We ran B2GP-PLYP-D3(BJ)//ωB97X-D3(BJ) on the gas-phase dissociative ionization e⁻ + NbF5(NMe3) → NbF5 + NMe3⁺ + 2 e⁻ (remark: not checked against measurements) and found that its 0 K thermochemical limit for the reaction is 9.10 eV.
We ran PBE0-D3(BJ)//ωB97X-D3(BJ) on the gas-phase ion-pair formation e⁻ + MgCp(iPr) → Mg(iPr)⁺ + Cp⁻ + e⁻ (remark: not checked against measurements) and found that its 0 K thermochemical limit for the reaction is 8.05 eV.
We ran r²SCAN-D4//ωB97X-D3(BJ) on the gas-phase ion-pair formation e⁻ + SeMe(NHtBu) → Se(NHtBu)⁺ + CH3⁻ + e⁻ (remark: not checked against measurements) and found that its 0 K thermochemical limit for the reaction is 9.92 eV.
We ran B2GP-PLYP-D3(BJ)//ωB97X-D3(BJ) on e⁻ + TiCl₃(N,N'-dimethylacetamidinate) → TiCl₃⁺ + N,N'-dimethylacetamidinate + 2 e⁻ in the gas phase (Me-amd: N,N'-dimethylacetamidinato) (remark: not checked against measurements) and found that its 0 K thermochemical limit for the reaction is 12.69 eV.
When the gas-phase ion-pair formation e⁻ + GeCl2(SMe2) → GeCl(SMe2)⁺ + Cl⁻ + e⁻ is calculated with CCSD(T)//ωB97X-D3(BJ) (remark: not checked against measurements), the 0 K thermochemical limit for the reaction is 6.77 eV.
We ran CCSD(T)//ωB97X-D3(BJ) on the gas-phase dissociative ionization e⁻ + SbCl3(NHMe2) → SbCl3 + HNMe2⁺ + 2 e⁻ (remark: not checked against measurements) and found that its 0 K thermochemical limit for the reaction is 8.91 eV.
When the gas-phase ion-pair formation e⁻ + MnCp(CO)(PH3) → Mn(CO)(PH3)⁺ + Cp⁻ + e⁻ is calculated with r²SCAN-D4//ωB97X-D3(BJ) (remark: not checked against measurements; a ground state's spin is unsure), the 0 K thermochemical limit for the reaction is 8.03 eV.
When the gas-phase dissociative electron attachment e⁻ + BPhCl2 → BCl2 + Ph⁻ is calculated with CCSD(T)//ωB97X-D3(BJ) (remark: not checked against measurements), the 0 K thermochemical limit for the reaction is 4.01 eV.
When the gas-phase dissociative electron attachment e⁻ + CuCl(NMe3) → Cu(NMe3) + Cl⁻ is calculated with CCSD(T)//ωB97X-D3(BJ) (remark: not checked against measurements), the 0 K thermochemical limit for the reaction is 1.58 eV.
When the gas-phase dissociative electron attachment e⁻ + GeCl3(NHMe) → GeCl3 + NHMe⁻ is calculated with CCSD(T)//ωB97X-D3(BJ) (remark: not checked against measurements), the 0 K thermochemical limit for the reaction is 3.02 eV.
We ran ωB97M-V//ωB97X-D3(BJ) on the gas-phase dissociative ionization e⁻ + MoCl5(OSiMe3) → MoCl4(OSiMe3) + Cl⁺ + 2 e⁻ (remark: not checked against measurements; far from the other functionals) and found that its 0 K thermochemical limit for the reaction is 13.95 eV.
When the electron-induced cleavage of a free Mo(CO)₃(NH₃) molecule into neutral Mo(CO)₃, the NH₃⁺ fragment ion and 2 outgoing electrons is calculated with CCSD(T)//ωB97X-D3(BJ) (remark: not checked against measurements), the 0 K thermochemical limit for the reaction is 11.47 eV.
We ran B2GP-PLYP-D3(BJ)//ωB97X-D3(BJ) on the gas-phase dissociative ionization e⁻ + Ge(NH2)(dmamp) → Ge(dmamp) + NH2⁺ + 2 e⁻ (dmamp: 1-dimethylamino-2-methyl-2-propoxo) (remark: not checked against measurements) and found that its 0 K thermochemical limit for the reaction is 14.56 eV.
We ran ωB97M-V//ωB97X-D3(BJ) on the gas-phase dissociative electron attachment e⁻ + SeH(OSiMe3) → SeH⁻ + OSiMe3 (remark: not checked against measurements) and found that its 0 K thermochemical limit for the reaction is 0.56 eV.
When the gas-phase dissociative ionization e⁻ + As(NH2)(NHtBu)2 → As(NHtBu)2⁺ + NH2 + 2 e⁻ is calculated with ωB97M-V//ωB97X-D3(BJ) (remark: not checked against measurements), the 0 K thermochemical limit for the reaction is 8.52 eV.
When the gas-phase dissociative ionization e⁻ + SbMe2(NEt2) → SbMe2⁺ + NEt2 + 2 e⁻ is calculated with B2GP-PLYP-D3(BJ)//ωB97X-D3(BJ) (remark: not checked against measurements), the 0 K thermochemical limit for the reaction is 9.70 eV.
We ran B2GP-PLYP-D3(BJ)//ωB97X-D3(BJ) on the gas-phase ion-pair formation e⁻ + Co(iPr-amd)2 → Co(iPr-amd)⁺ + iPr-amd⁻ + e⁻ (iPr-amd: N,N'-diisopropylacetamidinato) (remark: not checked against measurements) and found that its 0 K thermochemical limit for the reaction is 8.26 eV.
When the gas-phase dissociative ionization e⁻ + Hf(NMe2)(OH)2 → Hf(OH)2 + NMe2⁺ (rearranged) + 2 e⁻ is calculated with ωB97M-V//ωB97X-D3(BJ) (remark: not checked against measurements), the 0 K thermochemical limit for the reaction is 9.40 eV.
When the gas-phase dissociative electron attachment e⁻ + LaCl3(NMe3) → LaCl3⁻ + NMe3 is calculated with ωB97M-V//ωB97X-D3(BJ) (remark: not checked against measurements), the 0 K thermochemical limit for the reaction is 0.14 eV.
We ran PBE0-D3(BJ)//ωB97X-D3(BJ) on the gas-phase dissociative electron attachment e⁻ + CrO2Et2 → CrO2Et⁻ (rearranged) + C2H5 (remark: not checked against measurements; the double hybrid and the other functionals disagree) and found that its 0 K thermochemical limit for the reaction is -0.62 eV.
We ran CCSD(T)//ωB97X-D3(BJ) on the gas-phase dissociative ionization e⁻ + ScCl2(OtBu) → ScCl(OtBu) + Cl⁺ + 2 e⁻ (remark: not checked against measurements) and found that its 0 K thermochemical limit for the reaction is 18.22 eV.
We ran B2GP-PLYP-D3(BJ)//ωB97X-D3(BJ) on the gas-phase dissociative electron attachment e⁻ + Si(OMe)3(dmae) → Si(OMe)2(dmae) + OCH3⁻ (dmae: 2-dimethylaminoethoxo) (remark: not checked against measurements) and found that its 0 K thermochemical limit for the reaction is 3.65 eV.
When the gas-phase dissociative ionization e⁻ + TiCl3(dmp) → TiCl3⁺ + dmp + 2 e⁻ (dmp: 3-dimethylaminopropyl) is calculated with B2GP-PLYP-D3(BJ)//ωB97X-D3(BJ) (remark: not checked against measurements), the 0 K thermochemical limit for the reaction is 11.76 eV.
We ran r²SCAN-D4//ωB97X-D3(BJ) on the gas-phase dissociative ionization e⁻ + LaCl2(OSiMe3) → LaCl2⁺ + OSiMe3 + 2 e⁻ (remark: not checked against measurements) and found that its 0 K thermochemical limit for the reaction is 11.44 eV.